Relaxed structures from a DFT study of the reaction O-Sn(NMe2)3* + N2H4 → O-Sn(NMe2)2(NHNH2)* + HNMe2 (co-reactant's ligand exchange; following O-H* + Sn(NMe2)4 → O-Sn(NMe2)3* + HNMe2; the grafted Sn is bonded to one O of the surface) on α-cristobalite SiO2(101) with 4.9 single silanols per nm²

They can include metastable forms, forms that only their symmetry keeps from distorting, and reference structures, such as a clean host or a free molecule. Many lattices were held, and may come from another functional. Learned potentials proposed many of the starting structures, and made any amorphous part.

A slab (6 C, 37 H, 5 N, 64 O, 32 Si and 1 Sn atoms), relaxed in r2SCAN+rVV10 with the first 40 atoms held:
145
Lattice="12.8567 0 0 -2.0524 12.6918 0 0 0 27.5" pbc="T T F"
H 7.08 2.814 6
H 3.353 5.987 6
H -0.375 9.16 6
H 8.755 12.333 6
H 1.73 0.184 6.474
H 10.859 3.357 6.474
H 7.132 6.53 6.474
H 3.405 9.703 6.474
O 5.86 1.102 7.332
O 2.133 4.275 7.332
O 11.262 7.448 7.332
O 7.535 10.621 7.332
Si 6.589 2.542 7.355
Si 2.862 5.715 7.355
Si -0.866 8.888 7.355
Si 8.264 12.061 7.355
Si 2.254 0.295 7.843
O 9.267 0.518 7.773
Si 11.383 3.467 7.843
O 5.539 3.691 7.773
Si 7.656 6.64 7.843
O 1.812 6.864 7.773
Si 3.929 9.813 7.843
O 10.941 10.037 7.773
O 0 2.816 7.898
O 9.129 5.989 7.898
O 5.402 9.162 7.898
O 1.675 12.335 7.898
Si 5.232 0.017 8.345
O 2.383 1.84 8.29
Si 1.505 3.19 8.345
O 11.512 5.013 8.29
Si 10.634 6.363 8.345
O 7.785 8.186 8.29
Si 6.907 9.536 8.345
O 4.058 11.358 8.29
O 7.806 2.577 8.414
O 4.078 5.75 8.414
O 0.351 8.923 8.414
O 9.481 12.096 8.414
Si 9.101 1.72 8.844
Si 5.381 4.891 8.846
O 10.411 2.669 8.869
O 6.681 5.85 8.866
Si 1.651 8.064 8.857
O 2.953 9.02 8.867
Si 10.777 11.241 8.851
O -0.772 12.191 8.87
O 1.546 3.815 9.827
O 10.694 7.011 9.821
O 6.945 10.173 9.826
O 5.232 0.625 9.853
O 8.846 1.152 10.329
O 5.213 4.279 10.331
O 1.471 7.48 10.358
O 10.54 10.696 10.357
O 9.301 5.277 11.197
O 5.484 8.516 11.234
Si 4.638 0.372 11.34
O 0.178 2.098 11.276
Si 0.93 3.536 11.284
Si 10.048 6.713 11.262
Si 6.288 9.922 11.276
O 1.779 11.658 11.314
O -0.131 4.71 11.621
O 8.999 7.884 11.62
O 5.295 11.133 11.633
Si 9.41 1.314 11.832
O 3.644 1.584 11.758
Si 5.744 4.52 11.841
O 10.881 0.649 11.903
Si 1.962 7.662 11.893
Si 11.056 10.825 11.881
O -0.325 10.204 12.025
O 7.214 3.896 12.08
O 3.443 7.057 12.122
O 9.594 2.869 12.249
O 5.866 6.094 12.16
Si 12.37 1.078 12.342
Si 8.762 4.25 12.335
Si 4.995 7.441 12.346
O 2.035 9.217 12.314
O 2.106 3.606 12.382
O 11.206 6.728 12.394
O 7.464 9.886 12.389
Si 1.203 10.604 12.409
O -1.705 12.371 12.396
O 5.811 0.357 12.455
O 8.412 0.562 12.841
Si 3.438 2.793 12.825
O 4.719 3.78 12.839
Si -0.34 5.846 12.754
O 0.934 6.838 12.845
Si 8.769 9.014 12.756
Si 5.106 12.217 12.831
O 10.047 10.006 12.852
O 12.418 1.847 13.774
O 8.975 4.956 13.797
O 5.215 8.031 13.841
O 1.296 11.249 13.861
H 9.89 4.946 14.118
H 6.119 8.27 14.09
H -0.42 4.177 14.215
O -0.681 5.108 14.173
H 8.663 7.346 14.231
O 8.456 8.288 14.184
O 3.127 2.295 14.322
O 5.054 11.553 14.28
H -0.833 12.265 14.362
H 1.986 0.983 14.607
H 12.436 1.32 14.605
H 4.278 11.09 14.744
H 2.278 8.963 14.823
H 3.72 1.76 14.971
N 1.639 0.142 15.096
H 6.216 0.644 15.346
H 3.783 8.497 15.604
H -1.138 10.207 15.619
C 2.874 9.09 15.73
H 5.819 2.308 15.817
Sn 1.498 11.693 15.789
N 3.223 10.503 15.919
N 0.561 0.574 15.969
C 5.716 1.251 16.1
N 4.295 0.912 16.193
H 0.878 1.445 16.39
H -0.304 8.917 16.499
H 2.311 8.682 16.585
C -0.765 9.913 16.606
H -1.502 12.579 16.727
H 5.017 10.156 16.949
H 6.239 1.113 17.056
C 4.049 10.648 17.115
H 3.641 2.643 17.214
N 0.142 10.919 17.151
H 11.217 9.799 17.264
H 4.248 11.7 17.326
C 3.688 1.555 17.36
H 2.673 1.185 17.529
H 3.594 10.19 18.007
H 4.263 1.364 18.278
H 1.185 9.541 18.429
C 0.667 10.514 18.444
H 1.368 11.263 18.827
H -0.155 10.43 19.171

A slab (6 C, 37 H, 5 N, 64 O, 32 Si and 1 Sn atoms), relaxed in r2SCAN+rVV10 with the first 40 atoms held:
145
Lattice="12.8567 0 0 -2.0524 12.6918 0 0 0 27.5" pbc="T T F"
H 7.08 2.814 6
H 3.353 5.987 6
H -0.375 9.16 6
H 8.755 12.333 6
H 1.73 0.184 6.474
H 10.859 3.357 6.474
H 7.132 6.53 6.474
H 3.405 9.703 6.474
O 5.86 1.102 7.332
O 2.133 4.275 7.332
O 11.262 7.448 7.332
O 7.535 10.621 7.332
Si 6.589 2.542 7.355
Si 2.862 5.715 7.355
Si -0.866 8.888 7.355
Si 8.264 12.061 7.355
Si 2.254 0.295 7.843
O 9.267 0.518 7.773
Si 11.383 3.467 7.843
O 5.539 3.691 7.773
Si 7.656 6.64 7.843
O 1.812 6.864 7.773
Si 3.929 9.813 7.843
O 10.941 10.037 7.773
O 0 2.816 7.898
O 9.129 5.989 7.898
O 5.402 9.162 7.898
O 1.675 12.335 7.898
Si 5.232 0.017 8.345
O 2.383 1.84 8.29
Si 1.505 3.19 8.345
O 11.512 5.013 8.29
Si 10.634 6.363 8.345
O 7.785 8.186 8.29
Si 6.907 9.536 8.345
O 4.058 11.358 8.29
O 7.806 2.577 8.414
O 4.078 5.75 8.414
O 0.351 8.923 8.414
O 9.481 12.096 8.414
Si 9.101 1.721 8.842
Si 5.379 4.89 8.848
O 10.41 2.669 8.867
O 6.68 5.85 8.864
Si 1.651 8.062 8.854
O 2.952 9.02 8.866
Si 10.777 11.242 8.851
O -0.771 12.189 8.869
O 1.551 3.82 9.822
O 10.694 7.012 9.819
O 6.941 10.174 9.827
O 5.235 0.626 9.853
O 8.845 1.147 10.323
O 5.212 4.273 10.329
O 1.466 7.461 10.345
O 10.542 10.709 10.363
O 9.29 5.281 11.19
O 5.486 8.511 11.231
Si 4.632 0.392 11.341
O 0.191 2.094 11.262
Si 0.944 3.535 11.283
Si 10.047 6.71 11.259
Si 6.289 9.915 11.278
O 1.776 11.671 11.31
O -0.132 4.703 11.606
O 9.004 7.886 11.617
O 5.297 11.122 11.653
Si 9.417 1.318 11.822
O 3.649 1.603 11.758
Si 5.733 4.51 11.843
O 10.889 0.656 11.889
Si 1.963 7.644 11.876
Si 11.057 10.835 11.887
O -0.324 10.213 12.027
O 7.208 3.885 12.075
O 5.875 6.088 12.147
O 3.444 7.044 12.106
O 9.595 2.874 12.235
Si 12.374 1.091 12.338
Si 8.753 4.248 12.325
Si 4.995 7.427 12.335
O 2.041 9.206 12.272
O 2.11 3.615 12.381
O 11.205 6.719 12.39
O 7.467 9.88 12.39
Si 1.214 10.592 12.381
O -1.705 12.378 12.418
O 5.811 0.351 12.457
Si -0.339 5.835 12.742
O 8.419 0.566 12.832
O 4.708 3.79 12.846
O 0.932 6.834 12.836
Si 8.775 9.012 12.756
Si 5.113 12.224 12.832
Si 3.428 2.784 12.879
O 10.049 10.009 12.854
O 12.399 1.877 13.76
O 8.967 4.95 13.791
O 5.206 8.015 13.834
O 1.35 11.193 13.853
H 9.884 4.942 14.105
H 6.109 8.252 14.084
H -0.433 4.156 14.185
O -0.674 5.094 14.161
H 8.667 7.34 14.224
O 8.469 8.285 14.185
O 3.179 2.249 14.347
O 5.08 11.589 14.301
H -0.757 12.438 14.274
H 2.238 1.114 14.577
H 12.535 1.389 14.605
H 5.923 1.164 14.842
H 2.535 9.088 14.773
H 4.301 11.219 14.807
N 1.76 0.251 15.03
H 3.836 1.61 15.473
H -1.306 10.477 15.579
H 3.963 8.706 15.717
Sn 1.431 11.707 15.749
C 2.996 9.215 15.753
N 0.742 0.745 15.931
C 5.77 1.295 15.912
N 3.198 10.641 16.043
N 4.355 0.998 16.225
H 5.968 2.343 16.163
H 1.087 1.635 16.286
H -0.573 9.074 16.37
H 6.461 0.65 16.452
H 2.372 8.715 16.513
C -0.945 10.097 16.54
H 0.72 0.094 16.718
N 0.058 10.988 17.123
H 11.042 10.023 17.208
H 4.955 10.502 17.185
C 3.902 10.785 17.314
C 3.986 1.45 17.578
H 4.091 2.537 17.648
H 3.881 11.817 17.671
H 2.951 1.177 17.801
H 3.48 10.147 18.106
H 4.633 0.988 18.329
H 1.017 9.46 18.29
C 0.561 10.46 18.38
H 1.307 11.134 18.813
H -0.264 10.375 19.101

A slab (6 C, 37 H, 5 N, 64 O, 32 Si and 1 Sn atoms), relaxed in r2SCAN+rVV10 with the first 40 atoms held:
145
Lattice="12.8567 0 0 -2.0524 12.6918 0 0 0 27.5" pbc="T T F"
H 7.08 2.814 6
H 3.353 5.987 6
H -0.375 9.16 6
H 8.755 12.333 6
H 1.73 0.184 6.474
H 10.859 3.357 6.474
H 7.132 6.53 6.474
H 3.405 9.703 6.474
O 5.86 1.102 7.332
O 2.133 4.275 7.332
O 11.262 7.448 7.332
O 7.535 10.621 7.332
Si 6.589 2.542 7.355
Si 2.862 5.715 7.355
Si -0.866 8.888 7.355
Si 8.264 12.061 7.355
Si 2.254 0.295 7.843
O 9.267 0.518 7.773
Si 11.383 3.467 7.843
O 5.539 3.691 7.773
Si 7.656 6.64 7.843
O 1.812 6.864 7.773
Si 3.929 9.813 7.843
O 10.941 10.037 7.773
O 0 2.816 7.898
O 9.129 5.989 7.898
O 5.402 9.162 7.898
O 1.675 12.335 7.898
Si 5.232 0.017 8.345
O 2.383 1.84 8.29
Si 1.505 3.19 8.345
O 11.512 5.013 8.29
Si 10.634 6.363 8.345
O 7.785 8.186 8.29
Si 6.907 9.536 8.345
O 4.058 11.358 8.29
O 7.806 2.577 8.414
O 4.078 5.75 8.414
O 0.351 8.923 8.414
O 9.481 12.096 8.414
Si 9.101 1.721 8.842
Si 5.38 4.89 8.848
O 10.41 2.669 8.868
O 6.68 5.85 8.864
Si 1.651 8.062 8.854
O 2.952 9.02 8.867
Si 10.777 11.242 8.851
O -0.771 12.188 8.869
O 1.552 3.816 9.824
O 10.692 7.011 9.82
O 6.943 10.171 9.828
O 5.235 0.627 9.853
O 8.847 1.148 10.326
O 5.213 4.275 10.33
O 1.466 7.46 10.345
O 10.539 10.711 10.363
O 9.289 5.279 11.192
O 5.484 8.51 11.232
Si 4.63 0.391 11.339
O 0.187 2.093 11.264
Si 0.944 3.532 11.285
Si 10.046 6.709 11.259
Si 6.289 9.913 11.278
O 1.773 11.67 11.305
O -0.13 4.703 11.608
O 9.002 7.885 11.619
O 5.297 11.121 11.647
Si 9.415 1.317 11.826
O 3.647 1.602 11.758
Si 5.73 4.51 11.846
O 10.887 0.656 11.898
Si 1.962 7.644 11.877
Si 11.055 10.836 11.887
O -0.327 10.21 12.022
O 7.206 3.886 12.081
O 3.442 7.044 12.109
O 9.592 2.873 12.241
O 5.872 6.088 12.153
Si 12.375 1.09 12.342
Si 8.751 4.249 12.328
Si 4.993 7.427 12.337
O 2.04 9.207 12.27
O 2.108 3.61 12.387
O 11.204 6.717 12.39
O 7.464 9.877 12.393
Si 1.211 10.592 12.376
O -1.705 12.377 12.421
O 5.809 0.347 12.456
Si -0.339 5.835 12.743
O 8.416 0.563 12.835
O 4.705 3.789 12.847
O 0.93 6.836 12.838
Si 8.775 9.012 12.758
Si 5.11 12.22 12.828
Si 3.427 2.78 12.883
O 10.047 10.011 12.854
O 12.403 1.878 13.764
O 8.968 4.953 13.793
O 5.203 8.019 13.836
O 1.343 11.195 13.846
H 9.886 4.946 14.104
H 6.106 8.262 14.083
H -0.433 4.157 14.186
O -0.674 5.095 14.163
H 8.669 7.34 14.226
O 8.475 8.286 14.188
O 5.074 11.577 14.294
H -0.759 12.436 14.282
O 3.187 2.24 14.35
H 2.258 1.101 14.572
H 12.549 1.396 14.61
H 5.915 1.181 14.822
H 2.449 9.052 14.77
H 4.295 11.181 14.779
N 1.769 0.246 15.032
H 3.848 1.595 15.49
H -1.338 10.525 15.635
H 3.888 8.636 15.683
C 2.936 9.17 15.739
Sn 1.433 11.691 15.746
N 0.767 0.767 15.934
C 5.785 1.269 15.899
N 3.184 10.592 16.018
N 4.371 0.974 16.225
H 6 2.302 16.191
H 1.124 1.663 16.263
H 6.477 0.593 16.397
H -0.643 9.107 16.432
H 2.317 8.691 16.515
C -0.974 10.145 16.595
H 0.749 0.135 16.737
H 4.954 10.396 17.129
N 0.071 11.005 17.148
H 11.022 10.111 17.279
C 3.915 10.72 17.276
C 4.024 1.402 17.592
H 3.94 11.756 17.622
H 4.144 2.486 17.683
H 2.988 1.137 17.821
H 3.485 10.105 18.081
H 4.674 0.915 18.323
H 0.998 9.457 18.314
C 0.58 10.474 18.401
H 1.359 11.125 18.81
H -0.232 10.428 19.141

A slab (6 C, 37 H, 5 N, 64 O, 32 Si and 1 Sn atoms), relaxed in r2SCAN+rVV10 with the first 40 atoms held:
145
Lattice="12.8567 0 0 -2.0524 12.6918 0 0 0 27.5" pbc="T T F"
H 7.08 2.814 6
H 3.353 5.987 6
H -0.375 9.16 6
H 8.755 12.333 6
H 1.73 0.184 6.474
H 10.859 3.357 6.474
H 7.132 6.53 6.474
H 3.405 9.703 6.474
O 5.86 1.102 7.332
O 2.133 4.275 7.332
O 11.262 7.448 7.332
O 7.535 10.621 7.332
Si 6.589 2.542 7.355
Si 2.862 5.715 7.355
Si -0.866 8.888 7.355
Si 8.264 12.061 7.355
Si 2.254 0.295 7.843
O 9.267 0.518 7.773
Si 11.383 3.467 7.843
O 5.539 3.691 7.773
Si 7.656 6.64 7.843
O 1.812 6.864 7.773
Si 3.929 9.813 7.843
O 10.941 10.037 7.773
O 0 2.816 7.898
O 9.129 5.989 7.898
O 5.402 9.162 7.898
O 1.675 12.335 7.898
Si 5.232 0.017 8.345
O 2.383 1.84 8.29
Si 1.505 3.19 8.345
O 11.512 5.013 8.29
Si 10.634 6.363 8.345
O 7.785 8.186 8.29
Si 6.907 9.536 8.345
O 4.058 11.358 8.29
O 7.806 2.577 8.414
O 4.078 5.75 8.414
O 0.351 8.923 8.414
O 9.481 12.096 8.414
Si 9.102 1.721 8.845
Si 5.381 4.892 8.844
O 10.41 2.671 8.868
O 6.68 5.851 8.865
Si 1.651 8.062 8.854
O 2.952 9.02 8.867
Si 10.777 11.242 8.853
O -0.771 12.189 8.868
O 1.549 3.817 9.824
O 10.692 7.012 9.82
O 6.93 10.178 9.827
O 5.236 0.625 9.852
O 8.859 1.149 10.331
O 5.215 4.277 10.327
O 1.469 7.449 10.341
O 10.54 10.712 10.364
O 9.282 5.293 11.2
O 5.468 8.532 11.241
Si 4.63 0.387 11.335
O 0.173 2.095 11.262
Si 0.922 3.534 11.276
Si 10.044 6.721 11.261
Si 6.28 9.933 11.282
O 1.771 11.672 11.317
O -0.143 4.709 11.601
O 9.004 7.901 11.616
O 3.639 1.607 11.731
O 5.293 11.143 11.664
Si 9.419 1.325 11.835
Si 5.741 4.53 11.836
O 10.888 0.664 11.93
Si 1.961 7.64 11.873
Si 11.06 10.842 11.89
O -0.326 10.207 12.018
O 7.206 3.895 12.087
O 5.879 6.106 12.138
O 3.442 7.038 12.111
O 9.595 2.885 12.238
Si 8.754 4.258 12.334
Si 4.989 7.439 12.339
O 2.041 9.202 12.253
Si 12.382 1.093 12.362
O 2.093 3.611 12.38
O 11.201 6.726 12.394
O 7.462 9.892 12.39
Si 1.209 10.586 12.387
O -1.693 12.385 12.411
O 5.802 0.376 12.456
Si -0.345 5.838 12.743
O 8.408 0.586 12.843
Si 3.436 2.806 12.815
O 4.701 3.813 12.833
O 0.931 6.83 12.835
Si 8.772 9.027 12.755
Si 5.1 12.246 12.842
O 10.045 10.023 12.856
O 12.432 1.881 13.779
O 8.965 4.955 13.802
O 5.204 8.013 13.843
O 1.356 11.161 13.859
H 9.882 4.948 14.117
H 6.108 8.252 14.089
H -0.458 4.142 14.169
O -0.677 5.087 14.157
H 8.67 7.356 14.227
O 8.46 8.297 14.182
O 3.258 2.269 14.32
O 5.044 11.618 14.313
H -0.635 12.52 14.277
H 2.593 1.459 14.487
H -0.175 1.418 14.623
H 2.428 9.106 14.759
H 4.252 11.237 14.793
H 5.767 1.262 14.929
N 1.87 0.298 15.058
H 3.883 8.704 15.654
C 2.921 9.217 15.725
H -1.432 10.628 15.68
Sn 1.351 11.685 15.774
N 0.835 0.804 15.921
H 3.798 1.62 15.909
C 5.745 1.299 16.017
N 3.146 10.64 16.026
H 1.175 1.668 16.339
H 6.001 2.314 16.34
H 6.472 0.592 16.408
H -0.848 9.123 16.405
N 4.372 0.972 16.468
H 2.318 8.714 16.499
C -1.088 10.178 16.618
H 0.674 0.143 16.683
H 4.922 10.384 17.106
N 0.038 10.919 17.176
H 10.92 10.187 17.318
C 3.896 10.739 17.273
H 3.963 11.769 17.625
C 4.157 1.248 17.9
H 4.344 2.304 18.119
H 3.464 10.13 18.083
H 3.13 0.995 18.175
H 0.875 9.265 18.256
C 0.532 10.305 18.391
H 4.835 0.642 18.503
H 1.364 10.88 18.808
H -0.264 10.284 19.151

A slab (6 C, 37 H, 5 N, 64 O, 32 Si and 1 Sn atoms), relaxed in r2SCAN+rVV10 with the first 40 atoms held:
145
Lattice="12.8567 0 0 -2.0524 12.6918 0 0 0 27.5" pbc="T T F"
H 7.08 2.814 6
H 3.353 5.987 6
H -0.375 9.16 6
H 8.755 12.333 6
H 1.73 0.184 6.474
H 10.859 3.357 6.474
H 7.132 6.53 6.474
H 3.405 9.703 6.474
O 5.86 1.102 7.332
O 2.133 4.275 7.332
O 11.262 7.448 7.332
O 7.535 10.621 7.332
Si 6.589 2.542 7.355
Si 2.862 5.715 7.355
Si -0.866 8.888 7.355
Si 8.264 12.061 7.355
Si 2.254 0.295 7.843
O 9.267 0.518 7.773
Si 11.383 3.467 7.843
O 5.539 3.691 7.773
Si 7.656 6.64 7.843
O 1.812 6.864 7.773
Si 3.929 9.813 7.843
O 10.941 10.037 7.773
O 0 2.816 7.898
O 9.129 5.989 7.898
O 5.402 9.162 7.898
O 1.675 12.335 7.898
Si 5.232 0.017 8.345
O 2.383 1.84 8.29
Si 1.505 3.19 8.345
O 11.512 5.013 8.29
Si 10.634 6.363 8.345
O 7.785 8.186 8.29
Si 6.907 9.536 8.345
O 4.058 11.358 8.29
O 7.806 2.577 8.414
O 4.078 5.75 8.414
O 0.351 8.923 8.414
O 9.481 12.096 8.414
Si 9.112 1.723 8.85
Si 10.776 11.24 8.848
O 10.407 2.685 8.862
Si 5.373 4.884 8.861
O 6.676 5.845 8.865
Si 1.652 8.067 8.85
O 2.956 9.02 8.868
O -0.771 12.184 8.868
O 5.233 0.635 9.84
O 1.533 3.902 9.777
O 10.678 7.003 9.826
O 6.916 10.152 9.837
O 5.168 4.273 10.345
O 10.518 10.678 10.342
O 8.983 1.156 10.357
O 1.463 7.508 10.36
O 0.174 2.155 11.159
Si 0.899 3.61 11.22
O 9.128 5.389 11.202
Si 4.597 0.43 11.316
Si 9.982 6.763 11.254
O 5.468 8.539 11.331
Si 6.274 9.949 11.301
O 1.795 11.675 11.322
O -0.19 4.766 11.552
O 9.006 8.005 11.581
O 5.3 11.187 11.637
O 3.572 1.62 11.66
Si 9.465 1.425 11.882
Si 5.618 4.463 11.893
Si 1.907 7.686 11.901
Si 11.054 10.876 11.853
O -0.339 10.214 11.983
O 7.116 3.889 12.124
O 10.945 0.857 12.189
O 9.548 3.002 12.228
O 5.751 6.049 12.205
O 3.384 7.101 12.185
O 2.075 3.709 12.299
Si 8.644 4.332 12.34
O -1.65 12.431 12.26
O 5.796 0.456 12.413
Si 12.519 1.179 12.356
O 11.119 6.721 12.41
Si 4.949 7.428 12.393
O 1.998 9.238 12.366
O 7.455 9.96 12.408
Si 1.167 10.64 12.394
Si -0.404 5.855 12.727
O 8.405 0.66 12.827
Si 3.272 2.726 12.846
O 0.851 6.881 12.833
Si 8.774 9.097 12.753
Si 5.096 12.33 12.771
O 4.608 3.695 12.886
O 10.04 10.104 12.863
O 0.018 1.919 13.765
O 8.862 5.036 13.806
H 1.002 2.005 13.946
O 5.178 7.984 13.914
O 1.22 11.286 13.857
H 9.769 4.976 14.139
O -0.697 5.096 14.141
O 2.765 2.082 14.192
H -0.387 4.179 14.194
H 8.699 7.395 14.2
H 6.094 8.194 14.152
O 8.461 8.331 14.16
O 4.956 11.597 14.205
H 2.724 9.062 14.432
H 3.983 10.055 14.735
H -1.13 11.843 14.719
H 4.379 12.009 14.926
H 2.489 0.907 15.191
H 4.672 1.506 15.238
H 0.401 8.713 15.217
N 3.158 9.622 15.169
H 6.399 1.548 15.642
H 0.161 0.409 15.704
C -1.132 12.315 15.7
Sn 1.737 11.295 15.751
H 4.045 7.993 15.901
N 2.253 0.203 15.968
C 5.411 1.212 15.989
H -1.026 9.236 16.123
C 0.021 8.908 16.226
N 3.388 12.452 16.18
N 3.605 8.828 16.283
H -1.372 11.573 16.465
H 0.015 7.948 16.762
H 2.761 8.579 16.796
H 5.195 1.751 16.922
N 0.865 9.867 16.93
C 2.243 0.943 17.241
H 1.588 1.816 17.154
H 5.207 12.432 17.227
H 4.222 10.977 17.442
C 4.18 12.066 17.35
H 3.247 1.288 17.485
H 1.874 0.303 18.045
C 0.384 10.165 18.264
H -0.641 10.573 18.291
H 3.783 12.495 18.283
H 1.047 10.877 18.766
H 0.375 9.246 18.868

A slab (6 C, 37 H, 5 N, 64 O, 32 Si and 1 Sn atoms), relaxed in r2SCAN+rVV10 with the first 40 atoms held:
145
Lattice="12.8567 0 0 -2.0524 12.6918 0 0 0 27.5" pbc="T T F"
H 7.08 2.814 6
H 3.353 5.987 6
H -0.375 9.16 6
H 8.755 12.333 6
H 1.73 0.184 6.474
H 10.859 3.357 6.474
H 7.132 6.53 6.474
H 3.405 9.703 6.474
O 5.86 1.102 7.332
O 2.133 4.275 7.332
O 11.262 7.448 7.332
O 7.535 10.621 7.332
Si 6.589 2.542 7.355
Si 2.862 5.715 7.355
Si -0.866 8.888 7.355
Si 8.264 12.061 7.355
Si 2.254 0.295 7.843
O 9.267 0.518 7.773
Si 11.383 3.467 7.843
O 5.539 3.691 7.773
Si 7.656 6.64 7.843
O 1.812 6.864 7.773
Si 3.929 9.813 7.843
O 10.941 10.037 7.773
O 0 2.816 7.898
O 9.129 5.989 7.898
O 5.402 9.162 7.898
O 1.675 12.335 7.898
Si 5.232 0.017 8.345
O 2.383 1.84 8.29
Si 1.505 3.19 8.345
O 11.512 5.013 8.29
Si 10.634 6.363 8.345
O 7.785 8.186 8.29
Si 6.907 9.536 8.345
O 4.058 11.358 8.29
O 7.806 2.577 8.414
O 4.078 5.75 8.414
O 0.351 8.923 8.414
O 9.481 12.096 8.414
Si 5.37 4.89 8.847
Si 9.108 1.721 8.857
O 10.409 2.679 8.864
O 6.681 5.838 8.87
Si 1.656 8.067 8.853
O 2.956 9.023 8.866
Si 10.775 11.238 8.851
O -0.774 12.188 8.868
O 5.259 0.657 9.832
O 1.532 3.848 9.81
O 10.675 6.975 9.84
O 6.934 10.168 9.826
O 5.094 4.302 10.326
O 10.528 10.66 10.34
O 8.952 1.172 10.37
O 1.503 7.498 10.36
O 0.171 2.104 11.228
O 1.794 11.626 11.179
Si 4.625 0.354 11.288
Si 0.911 3.546 11.258
O 9.241 5.299 11.267
Si 10.035 6.712 11.295
O 5.58 8.431 11.257
Si 6.312 9.88 11.283
O -0.141 4.719 11.625
O 5.259 11.048 11.644
O 3.597 1.534 11.694
O 9.021 7.91 11.655
Si 5.661 4.437 11.831
Si 9.429 1.347 11.911
O 7.137 3.79 11.891
Si 1.994 7.697 11.892
Si 11.08 10.815 11.852
O -0.303 10.169 11.957
O 10.918 0.768 12.147
O 3.468 7.089 12.153
O 2.099 3.607 12.34
Si 8.621 4.245 12.335
O 5.827 5.99 12.259
O 2.071 9.252 12.323
Si 1.208 10.626 12.316
O -1.646 12.37 12.28
O 5.793 0.326 12.408
Si 12.479 1.088 12.377
O 9.509 2.902 12.368
O 11.206 6.704 12.421
Si 5.035 7.398 12.386
O 7.495 9.919 12.379
O 8.391 0.518 12.824
Si 3.364 2.703 12.797
Si -0.305 5.863 12.755
O 0.942 6.891 12.827
Si 8.788 9.045 12.799
Si 5.085 12.188 12.786
O 4.682 3.652 12.852
O 10.094 10.013 12.86
O 1.296 11.408 13.709
O -0.115 1.786 13.831
O 8.651 4.906 13.828
H 8.19 5.75 13.916
O 5.287 8.023 13.866
H 0.822 1.85 14.094
H 6.208 8.208 14.111
O 2.901 2.133 14.231
H -0.507 4.214 14.247
O -0.473 5.179 14.227
O 8.427 8.363 14.214
O 4.978 11.558 14.267
H 4.368 10.821 14.497
H 9.142 7.833 14.74
H 3.427 1.491 14.811
H 10.472 6.152 14.923
H 1.966 8.529 14.874
H 11.474 8.465 14.95
H -1.233 11.651 14.872
H 6.085 0.692 15.331
N 10.256 6.977 15.484
H 3.533 7.956 15.456
H -0.6 7.189 15.602
Sn 1.667 11.352 15.626
N 11.433 7.779 15.7
C 2.692 8.616 15.687
N 3.186 9.995 15.787
H 5.461 2.235 15.95
H 10.719 10.564 15.937
C -1.327 11.304 15.904
N 4.102 0.641 16.061
C 5.476 1.148 16.11
H 9.947 6.649 16.393
N -0.09 10.69 16.357
H -1.64 12.16 16.526
H 2.213 8.269 16.616
H 4.992 9.491 16.709
C 4.13 10.143 16.894
H 4.5 11.169 16.946
H 2.29 0.765 17.143
H 5.954 0.959 17.082
H 3.253 2.249 17.105
C 3.31 1.156 17.181
C -0.153 10.25 17.739
H -0.927 9.478 17.835
H 3.703 9.864 17.871
H 0.799 9.803 18.047
H 3.746 0.906 18.159
H -0.389 11.066 18.443
